Computed values

Hf₅H₃ [R3̄m]; DFT-PBEsol; net magnetization: 0.00 μB/atom
V4MoO13 [P1], no spin; DFT-r2SCAN; volume per atom: 13.0 A^3/atom
Ba₃NbSb₂NTe [Pnma], gap: HSE06, wavelength: 589, thickness: 100; r2SCAN with independent particles and HSE06's gap, where absorption reaches 1 per μm; absorption onset (α = 1 μm⁻¹): 1.27 eV
CsSbSCl₂ [Cm]; DFT-HSE06; theoretical minimum vertical gap between the valence and conduction bands: 1.04 eV